| Formula | Space group | Theory | E_f [eV atom⁻¹] |
|---|---|---|---|
| Nb2Hf2C3N | Pmmm | PBEsol | -1.05 |